Simulation summary

| formula | symmetry | case | functional | remark | result |
|---|---|---|---|---|---|
| Mo2Ru3Ir2Rh | Amm2 | - | GGA-PBEsol | without LO-TO splitting | top optical phonon 249 cm-1 |
| ZnCd4S2Se3 | R3m | - | GGA-PBEsol | - | hole mass (harmonic mean over directions) 0.201 m_e |
| LiZrRhPb | F-43m | - | MS2 | - | volume 17.1 Å³/atom |
| RbBrF2 | R-3m | -2.25% biaxial strain in the (0001) plane | PBEsol+D3(BJ) | without LO-TO splitting | top optical phonon 466 cm-1 |
| ordered In0.5Ga0.5Te | R3m | - | r2SCAN+D3(BJ) | - | lowest optical phonon at the zone centre (negative if imaginary) 16.43 cm⁻¹ |
| Al2TeSBr2 | P-1 | - | MACE-MPA-0+D3(BJ) (machine-learned potential) | - | shear modulus (Hill average) 9.23 GPa; Young's modulus (Hill average) 23.40 GPa; highest zone-centre vibration of the computed cell 461.8 cm⁻¹; Poisson's ratio (Hill average) 0.268 |
| CuPS3 | P42/mnm | under an applied pressure of 2 GPa | GGA-PBEsol | doubtful | mean electronic relative permittivity 8.112; long-wavelength refractive index (mean over directions) 2.848 |
| CdMgSSe | Pmn21 | - | optB88-vdW | doubtful: it includes the strain energy of another functional's geometry | energy of formation -1.07 eV/atom |